Relaxed structures from a DFT study of the reaction O-ZnEt* + H2O → O-Zn(OH)* + C2H6 (co-reactant's ligand exchange; following O-H* + ZnEt2 → O-ZnEt* + C2H6; the grafted Zn is bonded to one O and one OH of the surface) on hydroxylated rutile SnO2(110), with 4.7 terminal OH and 4.7 bridging OH per nm²

They can include metastable forms and reference structures, such as a clean host or a free molecule. Learned potentials proposed many of the starting structures, and made any amorphous part.

A slab (H24O109Sn48Zn), relaxed in r2SCAN+rVV10 with the first 90 atoms held:
182
Lattice="11.7086 0 0 4.0184 10.9974 0 0 0 32.5" pbc="T T F"
H 0.828 0.143 6.004
H 3.453 1.976 6.006
H 6.062 3.806 6
H 8.692 5.643 6.003
H 11.317 7.475 6.007
H 13.927 9.304 6.001
O 2.922 1.295 6.444
O 5.537 3.125 6.444
O 8.164 4.962 6.444
O 10.786 6.794 6.445
O 13.402 8.622 6.445
O 4.319 10.459 6.444
H 6.565 1.755 6.693
H 9.187 3.588 6.692
H 11.807 5.422 6.694
H 2.718 7.256 6.695
H 5.341 9.089 6.694
H 7.963 10.921 6.693
O 7.095 1.01 7.107
O 9.716 2.843 7.107
O 12.337 4.676 7.109
O 3.249 6.51 7.108
O 5.871 8.343 7.108
O 8.492 10.176 7.108
O 9.669 0.12 8.24
O 12.29 1.953 8.241
O 3.202 3.786 8.242
O 5.824 5.619 8.24
O 8.445 7.452 8.241
O 11.066 9.284 8.242
Sn 2.659 1.777 8.392
Sn 5.279 3.61 8.392
Sn 7.901 5.443 8.391
Sn 10.522 7.275 8.392
Sn 13.143 9.109 8.392
Sn 4.056 10.942 8.392
Sn 8.5 1.793 8.464
Sn 11.122 3.626 8.466
Sn 2.034 5.459 8.466
Sn 4.655 7.292 8.465
Sn 7.277 9.125 8.466
Sn 9.898 10.958 8.466
O 4.719 1.633 8.638
O 7.339 3.466 8.635
O 9.961 5.299 8.638
O 12.582 7.132 8.639
O 3.494 8.965 8.635
O 6.116 10.798 8.637
O 7.262 0.776 9.745
O 9.883 2.609 9.745
O 12.504 4.442 9.746
O 3.417 6.274 9.745
O 6.038 8.107 9.745
O 8.659 9.94 9.746
O 11.658 0.071 10.449
O 2.571 1.904 10.45
O 5.192 3.738 10.449
O 7.813 5.571 10.449
O 10.434 7.403 10.45
O 13.055 9.236 10.45
Sn 1.314 0.911 11.747
O 5.114 1.058 11.712
Sn 3.936 2.744 11.747
O 7.735 2.891 11.712
Sn 6.556 4.577 11.747
O 10.356 4.724 11.713
Sn 9.178 6.41 11.747
O 12.977 6.557 11.713
Sn 11.799 8.243 11.747
O 3.89 8.39 11.713
Sn 14.42 10.076 11.748
O 6.511 10.223 11.714
Sn 7.173 0.905 11.802
Sn 9.794 2.737 11.802
Sn 12.415 4.57 11.802
Sn 3.328 6.403 11.802
Sn 5.949 8.236 11.802
Sn 8.57 10.069 11.803
O 9.226 0.759 11.857
O 11.847 2.592 11.857
O 2.76 4.425 11.858
O 5.381 6.258 11.858
O 8.002 8.091 11.858
O 10.623 9.924 11.857
O 2.657 1.782 13.054
O 5.278 3.615 13.054
O 7.899 5.448 13.054
O 10.52 7.281 13.055
O 13.141 9.114 13.055
O 4.054 10.947 13.054
O 7.118 0.972 13.85
O 9.744 2.809 13.847
O 12.363 4.641 13.846
O 3.279 6.47 13.843
O 5.903 8.306 13.846
O 8.527 10.139 13.852
O 9.643 0.164 15.043
O 12.264 1.997 15.045
O 5.797 5.665 15.048
O 8.421 7.497 15.047
Sn 11.696 0.017 15.099
Sn 2.606 1.848 15.102
Sn 5.228 3.683 15.096
O 3.172 3.827 15.053
Sn 7.852 5.518 15.1
Sn 13.706 5.511 15.147
Sn 4.621 7.345 15.145
Sn 10.474 7.35 15.102
Sn 7.249 9.178 15.148
Sn 13.094 9.187 15.109
O 11.038 9.33 15.064
Sn 5.84 0.012 15.172
O 4.663 1.697 15.184
Sn 8.465 1.844 15.151
O 7.288 3.532 15.188
Sn 11.087 3.677 15.156
O 9.91 5.364 15.187
O 12.532 7.2 15.19
O 3.445 9.027 15.18
O 6.066 10.859 15.189
O 9.833 2.68 16.449
O 12.451 4.527 16.45
O 3.359 6.359 16.44
O 5.985 8.198 16.446
O 7.213 0.85 16.45
O 8.58 10.022 16.475
O 11.627 0.124 17.147
O 5.143 3.796 17.146
O 2.519 1.942 17.162
O 7.766 5.653 17.154
O 10.391 7.474 17.159
O 13.035 9.308 17.172
O 5.061 1.115 18.232
O 7.693 2.951 18.252
O 10.303 4.786 18.264
O 12.938 6.625 18.284
O 3.857 8.445 18.291
Sn 3.902 2.786 18.426
Sn 6.532 4.609 18.422
Sn 9.152 6.456 18.441
Sn 11.776 8.3 18.433
Sn 1.257 0.965 18.451
Sn 7.121 0.977 18.506
Sn 9.749 2.802 18.509
Sn 12.363 4.65 18.509
Sn 3.281 6.465 18.489
Sn 5.911 8.26 18.489
Sn 14.415 10.137 18.473
O 6.446 10.252 18.451
O 11.823 2.655 18.64
O 2.733 4.464 18.644
O 5.352 6.266 18.598
Sn 8.527 10.14 18.551
O 9.19 0.8 18.651
O 7.982 8.131 18.678
O 10.603 9.962 18.65
O 2.687 1.764 19.802
O 5.311 3.569 19.781
O 7.926 5.405 19.787
O 10.56 7.246 19.793
O 13.178 9.073 19.812
O 4.055 10.974 19.789
H 3.259 1.049 20.217
H 5.847 2.818 20.191
H 8.454 4.663 20.208
H 11.09 6.502 20.21
H 13.697 8.331 20.225
O 6.839 1.462 20.448
O 9.491 3.287 20.457
O 12.104 5.118 20.46
O 3.103 6.932 20.461
O 5.611 8.359 20.521
O 8.411 10.768 20.471
H 4.912 7.715 20.745
H 6.231 0.811 20.837
H 8.964 2.608 20.902
H 11.554 4.444 20.886
H 2.628 6.237 20.937
Zn 5.17 10.175 21.104
H 7.939 10.263 21.154
O 6.28 10.621 22.449
H 2.177 0.531 22.75

A slab (H24O109Sn48Zn), relaxed in r2SCAN+rVV10 with the first 90 atoms held:
182
Lattice="11.7086 0 0 4.0184 10.9974 0 0 0 32.5" pbc="T T F"
H 0.828 0.143 6.004
H 3.453 1.976 6.006
H 6.062 3.806 6
H 8.692 5.643 6.003
H 11.317 7.475 6.007
H 13.927 9.304 6.001
O 2.922 1.295 6.444
O 5.537 3.125 6.444
O 8.164 4.962 6.444
O 10.786 6.794 6.445
O 13.402 8.622 6.445
O 4.319 10.459 6.444
H 6.565 1.755 6.693
H 9.187 3.588 6.692
H 11.807 5.422 6.694
H 2.718 7.256 6.695
H 5.341 9.089 6.694
H 7.963 10.921 6.693
O 7.095 1.01 7.107
O 9.716 2.843 7.107
O 12.337 4.676 7.109
O 3.249 6.51 7.108
O 5.871 8.343 7.108
O 8.492 10.176 7.108
O 9.669 0.12 8.24
O 12.29 1.953 8.241
O 3.202 3.786 8.242
O 5.824 5.619 8.24
O 8.445 7.452 8.241
O 11.066 9.284 8.242
Sn 2.659 1.777 8.392
Sn 5.279 3.61 8.392
Sn 7.901 5.443 8.391
Sn 10.522 7.275 8.392
Sn 13.143 9.109 8.392
Sn 4.056 10.942 8.392
Sn 8.5 1.793 8.464
Sn 11.122 3.626 8.466
Sn 2.034 5.459 8.466
Sn 4.655 7.292 8.465
Sn 7.277 9.125 8.466
Sn 9.898 10.958 8.466
O 4.719 1.633 8.638
O 7.339 3.466 8.635
O 9.961 5.299 8.638
O 12.582 7.132 8.639
O 3.494 8.965 8.635
O 6.116 10.798 8.637
O 7.262 0.776 9.745
O 9.883 2.609 9.745
O 12.504 4.442 9.746
O 3.417 6.274 9.745
O 6.038 8.107 9.745
O 8.659 9.94 9.746
O 11.658 0.071 10.449
O 2.571 1.904 10.45
O 5.192 3.738 10.449
O 7.813 5.571 10.449
O 10.434 7.403 10.45
O 13.055 9.236 10.45
Sn 1.314 0.911 11.747
O 5.114 1.058 11.712
Sn 3.936 2.744 11.747
O 7.735 2.891 11.712
Sn 6.556 4.577 11.747
O 10.356 4.724 11.713
Sn 9.178 6.41 11.747
O 12.977 6.557 11.713
Sn 11.799 8.243 11.747
O 3.89 8.39 11.713
Sn 14.42 10.076 11.748
O 6.511 10.223 11.714
Sn 7.173 0.905 11.802
Sn 9.794 2.737 11.802
Sn 12.415 4.57 11.802
Sn 3.328 6.403 11.802
Sn 5.949 8.236 11.802
Sn 8.57 10.069 11.803
O 9.226 0.759 11.857
O 11.847 2.592 11.857
O 2.76 4.425 11.858
O 5.381 6.258 11.858
O 8.002 8.091 11.858
O 10.623 9.924 11.857
O 2.657 1.782 13.054
O 5.278 3.615 13.054
O 7.899 5.448 13.054
O 10.52 7.281 13.055
O 13.141 9.114 13.055
O 4.054 10.947 13.054
O 7.119 0.972 13.85
O 9.744 2.809 13.847
O 12.363 4.641 13.846
O 3.279 6.469 13.844
O 5.904 8.306 13.846
O 8.528 10.138 13.851
O 9.643 0.164 15.043
O 12.264 1.997 15.044
O 5.797 5.665 15.048
O 8.421 7.497 15.046
Sn 11.696 0.017 15.099
Sn 2.606 1.848 15.102
Sn 5.228 3.683 15.097
O 3.172 3.827 15.052
Sn 7.852 5.518 15.1
Sn 13.706 5.511 15.148
Sn 4.621 7.345 15.145
Sn 10.474 7.35 15.101
Sn 7.249 9.178 15.147
Sn 13.094 9.187 15.109
O 11.038 9.33 15.063
Sn 5.84 0.012 15.171
O 4.663 1.697 15.184
Sn 8.465 1.844 15.151
O 7.288 3.532 15.188
Sn 11.087 3.677 15.156
O 9.91 5.364 15.187
O 12.532 7.2 15.19
O 3.445 9.027 15.179
O 6.066 10.859 15.189
O 9.833 2.681 16.45
O 3.36 6.358 16.44
O 5.985 8.197 16.446
O 7.212 0.85 16.451
O 12.45 4.527 16.45
O 8.581 10.023 16.474
O 11.627 0.125 17.147
O 5.142 3.796 17.146
O 2.519 1.942 17.163
O 7.766 5.652 17.154
O 10.392 7.472 17.159
O 13.035 9.308 17.172
O 5.061 1.115 18.236
O 7.692 2.95 18.252
O 10.303 4.786 18.265
O 12.938 6.625 18.285
O 3.857 8.445 18.291
Sn 3.901 2.786 18.428
Sn 6.532 4.609 18.422
Sn 9.153 6.456 18.44
Sn 11.776 8.3 18.433
O 6.446 10.252 18.446
Sn 1.257 0.965 18.452
Sn 7.121 0.976 18.507
Sn 9.749 2.802 18.509
Sn 12.363 4.65 18.509
Sn 3.281 6.465 18.49
Sn 5.911 8.261 18.488
Sn 8.526 10.14 18.549
Sn 14.415 10.137 18.472
O 11.823 2.655 18.641
O 2.733 4.464 18.645
O 5.353 6.267 18.601
O 9.191 0.8 18.65
O 7.982 8.13 18.675
O 10.603 9.962 18.651
O 2.687 1.763 19.802
O 5.31 3.571 19.782
O 7.926 5.405 19.787
O 10.56 7.246 19.792
O 13.178 9.072 19.812
O 4.054 10.973 19.788
H 3.256 1.046 20.221
H 5.845 2.822 20.193
H 8.454 4.664 20.208
H 11.09 6.502 20.21
H 13.698 8.33 20.224
O 6.843 1.46 20.449
O 9.488 3.285 20.457
O 12.103 5.121 20.459
O 3.103 6.933 20.461
O 5.618 8.364 20.521
O 8.403 10.766 20.47
H 6.236 0.811 20.84
H 4.928 7.713 20.751
H 8.958 2.607 20.898
H 11.554 4.447 20.886
H 2.627 6.24 20.938
Zn 5.16 10.174 21.11
H 7.946 10.245 21.149
O 6.25 10.622 22.468
H 2.132 0.529 22.776

A slab (H24O109Sn48Zn), relaxed in r2SCAN+rVV10 with the first 90 atoms held:
182
Lattice="11.7086 0 0 4.0184 10.9974 0 0 0 32.5" pbc="T T F"
H 0.828 0.143 6.004
H 3.453 1.976 6.006
H 6.062 3.806 6
H 8.692 5.643 6.003
H 11.317 7.475 6.007
H 13.927 9.304 6.001
O 2.922 1.295 6.444
O 5.537 3.125 6.444
O 8.164 4.962 6.444
O 10.786 6.794 6.445
O 13.402 8.622 6.445
O 4.319 10.459 6.444
H 6.565 1.755 6.693
H 9.187 3.588 6.692
H 11.807 5.422 6.694
H 2.718 7.256 6.695
H 5.341 9.089 6.694
H 7.963 10.921 6.693
O 7.095 1.01 7.107
O 9.716 2.843 7.107
O 12.337 4.676 7.109
O 3.249 6.51 7.108
O 5.871 8.343 7.108
O 8.492 10.176 7.108
O 9.669 0.12 8.24
O 12.29 1.953 8.241
O 3.202 3.786 8.242
O 5.824 5.619 8.24
O 8.445 7.452 8.241
O 11.066 9.284 8.242
Sn 2.659 1.777 8.392
Sn 5.279 3.61 8.392
Sn 7.901 5.443 8.391
Sn 10.522 7.275 8.392
Sn 13.143 9.109 8.392
Sn 4.056 10.942 8.392
Sn 8.5 1.793 8.464
Sn 11.122 3.626 8.466
Sn 2.034 5.459 8.466
Sn 4.655 7.292 8.465
Sn 7.277 9.125 8.466
Sn 9.898 10.958 8.466
O 4.719 1.633 8.638
O 7.339 3.466 8.635
O 9.961 5.299 8.638
O 12.582 7.132 8.639
O 3.494 8.965 8.635
O 6.116 10.798 8.637
O 7.262 0.776 9.745
O 9.883 2.609 9.745
O 12.504 4.442 9.746
O 3.417 6.274 9.745
O 6.038 8.107 9.745
O 8.659 9.94 9.746
O 11.658 0.071 10.449
O 2.571 1.904 10.45
O 5.192 3.738 10.449
O 7.813 5.571 10.449
O 10.434 7.403 10.45
O 13.055 9.236 10.45
Sn 1.314 0.911 11.747
O 5.114 1.058 11.712
Sn 3.936 2.744 11.747
O 7.735 2.891 11.712
Sn 6.556 4.577 11.747
O 10.356 4.724 11.713
Sn 9.178 6.41 11.747
O 12.977 6.557 11.713
Sn 11.799 8.243 11.747
O 3.89 8.39 11.713
Sn 14.42 10.076 11.748
O 6.511 10.223 11.714
Sn 7.173 0.905 11.802
Sn 9.794 2.737 11.802
Sn 12.415 4.57 11.802
Sn 3.328 6.403 11.802
Sn 5.949 8.236 11.802
Sn 8.57 10.069 11.803
O 9.226 0.759 11.857
O 11.847 2.592 11.857
O 2.76 4.425 11.858
O 5.381 6.258 11.858
O 8.002 8.091 11.858
O 10.623 9.924 11.857
O 2.657 1.782 13.054
O 5.278 3.615 13.054
O 7.899 5.448 13.054
O 10.52 7.281 13.055
O 13.141 9.114 13.055
O 4.054 10.947 13.054
O 7.121 0.976 13.847
O 9.743 2.809 13.847
O 12.366 4.643 13.848
O 3.278 6.469 13.848
O 5.901 8.305 13.845
O 8.525 10.139 13.847
O 9.641 0.165 15.043
O 12.264 1.998 15.041
O 5.796 5.663 15.046
O 8.419 7.496 15.046
Sn 11.696 0.019 15.098
Sn 2.605 1.85 15.107
Sn 5.227 3.683 15.1
O 3.173 3.829 15.055
Sn 7.85 5.517 15.1
Sn 4.619 7.343 15.148
Sn 10.473 7.35 15.1
Sn 7.245 9.177 15.146
Sn 13.095 9.185 15.103
O 11.04 9.33 15.053
Sn 5.844 0.014 15.157
O 4.663 1.698 15.19
Sn 8.466 1.846 15.155
O 7.287 3.532 15.19
Sn 11.088 3.678 15.154
O 9.909 5.364 15.19
Sn 13.708 5.512 15.158
O 12.532 7.199 15.188
O 3.444 9.028 15.184
O 6.066 10.86 15.185
O 5.985 8.187 16.444
O 7.204 0.856 16.45
O 9.832 2.685 16.451
O 12.451 4.521 16.452
O 3.365 6.36 16.457
O 8.595 10.022 16.455
O 11.619 0.134 17.143
O 2.513 1.951 17.17
O 5.137 3.805 17.156
O 7.76 5.646 17.155
O 10.392 7.474 17.155
O 13.029 9.303 17.162
O 5.056 1.115 18.269
O 7.685 2.955 18.261
O 10.304 4.784 18.266
O 12.931 6.62 18.265
O 3.865 8.454 18.318
O 6.455 10.264 18.344
Sn 3.894 2.788 18.436
Sn 6.525 4.617 18.431
Sn 9.152 6.454 18.431
Sn 11.775 8.295 18.434
Sn 14.4 10.14 18.448
Sn 1.259 0.948 18.462
Sn 7.118 0.98 18.507
Sn 9.747 2.803 18.511
Sn 12.365 4.645 18.509
Sn 3.28 6.474 18.518
Sn 5.912 8.291 18.49
Sn 8.527 10.135 18.514
O 9.183 0.804 18.642
O 7.986 8.126 18.647
O 10.603 9.964 18.646
O 11.823 2.647 18.652
O 2.734 4.465 18.657
O 5.36 6.291 18.662
O 2.683 1.741 19.811
O 5.304 3.573 19.791
O 7.926 5.412 19.793
O 10.552 7.247 19.791
O 13.179 9.072 19.801
O 4.041 10.952 19.77
H 3.217 1.01 20.231
H 5.835 2.828 20.206
H 8.455 4.667 20.208
H 11.082 6.504 20.209
H 13.7 8.315 20.207
O 6.859 1.459 20.456
O 9.48 3.286 20.458
O 12.108 5.133 20.457
O 3.012 6.946 20.465
O 5.782 8.545 20.531
O 8.328 10.627 20.47
H 6.31 0.786 20.884
H 8.94 2.61 20.893
H 11.586 4.453 20.905
H 2.472 6.272 20.903
H 5.552 7.714 20.968
H 7.957 9.897 20.983
Zn 4.607 9.975 21.28
O 4.562 9.856 23.058
H 3.975 10.494 23.471

A slab (H24O109Sn48Zn), relaxed in r2SCAN+rVV10 with the first 90 atoms held:
182
Lattice="11.7086 0 0 4.0184 10.9974 0 0 0 32.5" pbc="T T F"
H 0.828 0.143 6.003
H 3.453 1.976 6.006
H 6.062 3.806 6
H 8.692 5.643 6.003
H 11.317 7.475 6.007
H 13.927 9.304 6.001
O 2.922 1.295 6.444
O 5.537 3.125 6.444
O 8.164 4.962 6.444
O 10.786 6.794 6.445
O 13.402 8.622 6.445
O 4.319 10.459 6.444
H 6.565 1.755 6.693
H 9.187 3.588 6.692
H 11.807 5.422 6.694
H 2.718 7.256 6.695
H 5.341 9.089 6.694
H 7.963 10.921 6.693
O 7.095 1.01 7.107
O 9.716 2.843 7.107
O 12.337 4.676 7.109
O 3.249 6.51 7.108
O 5.871 8.343 7.108
O 8.492 10.176 7.108
O 9.669 0.12 8.24
O 12.29 1.953 8.241
O 3.202 3.786 8.242
O 5.824 5.618 8.24
O 8.445 7.452 8.241
O 11.066 9.284 8.242
Sn 2.659 1.777 8.392
Sn 5.279 3.61 8.392
Sn 7.901 5.443 8.391
Sn 10.522 7.275 8.392
Sn 13.143 9.109 8.392
Sn 4.056 10.942 8.392
Sn 8.5 1.793 8.464
Sn 11.122 3.626 8.466
Sn 2.034 5.459 8.466
Sn 4.655 7.292 8.465
Sn 7.277 9.125 8.466
Sn 9.898 10.958 8.466
O 4.719 1.633 8.638
O 7.339 3.466 8.635
O 9.961 5.299 8.638
O 12.582 7.132 8.638
O 3.494 8.965 8.635
O 6.116 10.798 8.637
O 7.262 0.776 9.745
O 9.883 2.609 9.745
O 12.504 4.442 9.746
O 3.417 6.274 9.746
O 6.038 8.107 9.745
O 8.659 9.94 9.746
O 11.658 0.071 10.449
O 5.192 3.738 10.449
O 7.813 5.57 10.449
O 2.571 1.904 10.45
O 10.434 7.403 10.45
O 13.056 9.236 10.45
Sn 1.314 0.911 11.747
O 5.114 1.058 11.712
Sn 3.936 2.744 11.747
O 7.735 2.891 11.712
Sn 6.556 4.577 11.747
O 10.356 4.724 11.713
Sn 9.178 6.41 11.747
O 12.977 6.557 11.713
Sn 11.799 8.243 11.747
O 3.89 8.39 11.713
Sn 14.42 10.076 11.748
O 6.511 10.223 11.714
Sn 7.173 0.904 11.802
Sn 9.794 2.737 11.802
Sn 12.415 4.57 11.802
Sn 3.328 6.403 11.802
Sn 5.949 8.236 11.802
Sn 8.57 10.069 11.802
O 9.226 0.759 11.857
O 11.847 2.592 11.857
O 2.76 4.425 11.858
O 5.381 6.258 11.858
O 8.002 8.091 11.858
O 10.623 9.924 11.857
O 2.657 1.782 13.054
O 5.278 3.615 13.054
O 7.899 5.448 13.054
O 10.52 7.28 13.054
O 13.141 9.114 13.054
O 4.054 10.947 13.054
O 7.122 0.98 13.846
O 9.744 2.814 13.847
O 3.279 6.455 13.848
O 5.908 8.295 13.84
O 8.529 10.14 13.841
O 12.37 4.638 13.852
O 9.642 0.165 15.043
O 12.261 1.999 15.039
O 11.04 9.33 15.041
Sn 11.696 0.019 15.1
Sn 2.598 1.843 15.125
Sn 5.227 3.677 15.1
O 3.17 3.825 15.075
Sn 7.855 5.517 15.097
O 5.796 5.66 15.056
Sn 4.618 7.337 15.13
Sn 10.482 7.353 15.111
O 8.425 7.498 15.061
Sn 7.249 9.181 15.131
Sn 13.097 9.179 15.092
Sn 5.847 0.012 15.153
O 4.658 1.693 15.194
Sn 8.47 1.847 15.153
O 7.287 3.533 15.192
Sn 11.091 3.681 15.157
O 9.914 5.369 15.194
Sn 13.707 5.509 15.165
O 12.536 7.19 15.17
O 3.452 9.024 15.171
O 6.065 10.854 15.17
O 7.202 0.86 16.443
O 9.831 2.7 16.45
O 5.978 8.188 16.424
O 8.59 10.023 16.445
O 12.451 4.528 16.471
O 3.359 6.383 16.464
O 11.619 0.119 17.142
O 13.042 9.262 17.124
O 2.477 1.912 17.198
O 5.125 3.795 17.152
O 7.779 5.644 17.152
O 10.451 7.467 17.177
O 5.055 1.12 18.269
O 7.676 2.961 18.256
O 10.323 4.783 18.28
O 6.465 10.236 18.339
Sn 3.874 2.765 18.428
Sn 6.527 4.607 18.412
Sn 9.182 6.454 18.422
O 12.97 6.609 18.369
Sn 5.967 8.263 18.445
Sn 14.337 10.176 18.419
Sn 1.223 0.884 18.548
Sn 7.113 0.98 18.5
Sn 9.743 2.821 18.51
Sn 12.379 4.625 18.536
Sn 3.299 6.447 18.523
Sn 11.815 8.317 18.501
O 3.895 8.442 18.461
Sn 8.533 10.141 18.504
O 9.168 0.856 18.6
O 5.379 6.28 18.613
O 8.016 8.12 18.636
O 10.584 9.974 18.617
O 11.815 2.625 18.693
O 2.743 4.452 18.667
O 13.133 9.193 19.745
O 2.681 1.719 19.829
O 5.294 3.573 19.78
O 7.922 5.428 19.785
O 10.55 7.239 19.815
O 4.015 10.8 19.795
H 3.225 0.987 20.239
H 5.822 2.837 20.201
H 8.446 4.681 20.205
H 11.078 6.496 20.23
O 6.871 1.442 20.46
O 9.435 3.282 20.464
O 12.112 5.106 20.486
O 3.33 6.841 20.546
O 5.853 8.422 20.548
O 8.319 10.61 20.468
Zn 3.938 8.816 20.68
H 8.838 2.623 20.848
H 6.31 0.771 20.875
H 11.593 4.42 20.928
H 6.052 7.551 20.917
H 7.822 9.916 20.92
H 2.532 6.516 20.984
H 13.558 9.394 21.19
O 14.257 9.462 21.947
H 14.38 10.409 22.086

A slab (H24O109Sn48Zn), relaxed in r2SCAN+rVV10 with the first 90 atoms held:
182
Lattice="11.7086 0 0 4.0184 10.9974 0 0 0 32.5" pbc="T T F"
H 0.828 0.143 6.004
H 3.453 1.976 6.006
H 6.062 3.806 6
H 8.692 5.643 6.003
H 11.317 7.475 6.007
H 13.927 9.304 6.001
O 2.922 1.295 6.444
O 5.537 3.125 6.444
O 8.164 4.962 6.444
O 10.786 6.794 6.445
O 13.402 8.622 6.445
O 4.319 10.459 6.444
H 6.565 1.755 6.693
H 9.187 3.588 6.692
H 11.807 5.422 6.694
H 2.718 7.256 6.695
H 5.341 9.089 6.694
H 7.963 10.921 6.693
O 7.095 1.01 7.107
O 9.716 2.843 7.107
O 12.337 4.676 7.109
O 3.249 6.51 7.108
O 5.871 8.343 7.108
O 8.492 10.176 7.108
O 9.669 0.12 8.24
O 12.29 1.953 8.241
O 3.202 3.786 8.242
O 5.824 5.619 8.24
O 8.445 7.452 8.241
O 11.066 9.284 8.242
Sn 2.659 1.777 8.392
Sn 5.279 3.61 8.392
Sn 7.901 5.443 8.391
Sn 10.522 7.275 8.392
Sn 13.143 9.109 8.392
Sn 4.056 10.942 8.392
Sn 8.5 1.793 8.464
Sn 11.122 3.626 8.466
Sn 2.034 5.459 8.466
Sn 4.655 7.292 8.465
Sn 7.277 9.125 8.466
Sn 9.898 10.958 8.466
O 4.719 1.633 8.638
O 7.339 3.466 8.635
O 9.961 5.299 8.638
O 12.582 7.132 8.639
O 3.494 8.965 8.635
O 6.116 10.798 8.637
O 7.262 0.776 9.745
O 9.883 2.609 9.745
O 12.504 4.442 9.746
O 3.417 6.274 9.745
O 6.038 8.107 9.745
O 8.659 9.94 9.746
O 11.658 0.071 10.449
O 2.571 1.904 10.45
O 5.192 3.738 10.449
O 7.813 5.571 10.449
O 10.434 7.403 10.45
O 13.055 9.236 10.45
Sn 1.314 0.911 11.747
O 5.114 1.058 11.712
Sn 3.936 2.744 11.747
O 7.735 2.891 11.712
Sn 6.556 4.577 11.747
O 10.356 4.724 11.713
Sn 9.178 6.41 11.747
O 12.977 6.557 11.713
Sn 11.799 8.243 11.747
O 3.89 8.39 11.713
Sn 14.42 10.076 11.748
O 6.511 10.223 11.714
Sn 7.173 0.905 11.802
Sn 9.794 2.737 11.802
Sn 12.415 4.57 11.802
Sn 3.328 6.403 11.802
Sn 5.949 8.236 11.802
Sn 8.57 10.069 11.803
O 9.226 0.759 11.857
O 11.847 2.592 11.857
O 2.76 4.425 11.858
O 5.381 6.258 11.858
O 8.002 8.091 11.858
O 10.623 9.924 11.857
O 2.657 1.782 13.054
O 5.278 3.615 13.054
O 7.899 5.448 13.054
O 10.52 7.281 13.055
O 13.141 9.114 13.055
O 4.054 10.947 13.054
O 7.127 0.959 13.85
O 9.744 2.807 13.845
O 12.363 4.641 13.846
O 3.28 6.469 13.842
O 5.912 8.291 13.845
O 8.54 10.126 13.852
O 12.265 1.997 15.047
O 3.174 3.829 15.046
Sn 11.704 0.018 15.104
O 9.649 0.165 15.06
Sn 2.612 1.844 15.099
Sn 8.463 1.842 15.149
Sn 5.223 3.673 15.113
Sn 7.85 5.51 15.097
Sn 13.709 5.508 15.148
O 5.792 5.659 15.07
Sn 4.622 7.344 15.139
Sn 10.478 7.344 15.099
O 8.421 7.493 15.059
Sn 7.252 9.175 15.139
Sn 13.103 9.185 15.108
O 11.042 9.327 15.081
Sn 5.843 0.008 15.171
O 4.67 1.688 15.164
O 7.282 3.527 15.184
Sn 11.089 3.675 15.156
O 9.909 5.361 15.182
O 12.536 7.2 15.185
O 3.454 9.028 15.17
O 6.071 10.85 15.163
O 9.819 2.69 16.442
O 12.449 4.536 16.45
O 3.356 6.377 16.44
O 5.98 8.217 16.445
O 7.194 0.864 16.455
O 8.559 10.04 16.485
O 2.557 1.905 17.134
O 7.762 5.621 17.147
O 11.683 0.106 17.158
O 5.127 3.733 17.176
O 10.407 7.454 17.151
O 13.083 9.289 17.169
O 7.686 2.93 18.261
O 10.308 4.785 18.262
O 12.943 6.624 18.299
O 3.893 8.446 18.336
O 5.056 1.073 18.375
Sn 6.521 4.579 18.415
Sn 9.159 6.43 18.418
Sn 11.798 8.291 18.411
Sn 1.275 1.02 18.47
Sn 7.134 0.956 18.513
Sn 3.863 2.752 18.508
Sn 9.74 2.804 18.5
Sn 12.373 4.642 18.514
Sn 3.284 6.467 18.49
Sn 5.939 8.211 18.478
Sn 14.445 10.146 18.477
O 9.206 0.795 18.624
O 11.787 2.671 18.588
O 2.739 4.49 18.628
O 5.355 6.244 18.585
O 7.99 8.089 18.624
O 10.638 9.945 18.584
Sn 8.549 10.106 18.556
O 6.464 10.222 18.64
O 0.038 0.003 19.806
O 2.586 1.85 19.767
O 5.319 3.569 19.815
O 7.922 5.393 19.775
O 10.548 7.266 19.79
O 13.187 9.079 19.806
H 5.846 2.833 20.233
H 8.448 4.652 20.199
H 11.074 6.523 20.21
H 13.704 8.346 20.23
O 6.928 1.415 20.473
O 9.48 3.276 20.453
O 12.091 5.123 20.459
O 3.14 6.938 20.47
O 5.672 8.267 20.567
O 8.693 10.162 20.597
H 4.886 7.711 20.76
Zn 5.411 10.129 20.819
H 6.397 0.724 20.894
H 8.942 2.594 20.88
H 11.549 4.442 20.883
H 9.059 9.323 20.901
H 2.687 6.236 20.957
H 2.656 1.052 21.107
H 7.525 10.801 21.489
O 2.641 0.253 21.743
